{"formula": "B19 WIr", "sg": "Pmma", "xc": "r2SCAN", "net moment [μB per atom]": 0.00}
{"formula": "monoclinic LiLuSn2N4", "sg": "P2/m", "xc": "r2SCAN", "net moment [μB per atom]": 0.00}
{"formula": "Y6Pt13Al4", "sg": "Im-3m", "xc": "r2SCAN", "net moment [μB per atom]": 0.00}
{"formula": "hexagonal Ba2Be3O4Te", "sg": "P6_3/mmc", "xc": "PBE", "net moment [μB per atom]": 0.00}
{"formula": "Mn2VO5", "sg": "C2/c", "xc": "r2SCAN+U", "net moment [μB per atom]": 1.12}
{"formula": "orthorhombic MnFe3B", "sg": "Pbcm", "xc": "r2SCAN", "net moment [μB per atom]": 2.13}
{"formula": "perovskite-type CdVO3", "xc": "r2SCAN+U", "net moment [μB per atom]": 0.00}
{"formula": "triclinic FeOF (iron oxyfluoride)", "sg": "P1", "xc": "r2SCAN+U", "net moment [μB per atom]": 0.00}
{"formula": "orthorhombic BaFe2Te2Se", "sg": "Amm2", "xc": "r2SCAN", "net moment [μB per atom]": 0.00}
{"formula": "monoclinic CoRh2Se4", "sg": "C2/m", "xc": "r2SCAN", "net moment [μB per atom]": 0.00}
{"formula": "Li2Ni3CoO8", "sg": "Cm", "xc": "r2SCAN+U", "remark": "the magnetic order is undecided", "net moment [μB per atom]": 0.21}
{"formula": "cubic Au2MnIn", "sg": "Fm-3m", "xc": "r2SCAN", "net moment [μB per atom]": 1.06}
{"formula": "orthorhombic Cs2Rb5Tl2Br9", "sg": "Amm2", "xc": "r2SCAN+rVV10", "net moment [μB per atom]": 0.00}
{"formula": "monoclinic ScTaFeSi2", "sg": "C2/m", "xc": "r2SCAN", "net moment [μB per atom]": 0.00}
{"formula": "cubic GdPt3", "sg": "Pm-3m", "xc": "r2SCAN", "net moment [μB per atom]": 0.00}
{"formula": "rhombohedral Cs3AlF6 (cesium hexafluoroaluminate)", "sg": "R-3c", "xc": "r2SCAN", "net moment [μB per atom]": 0.00}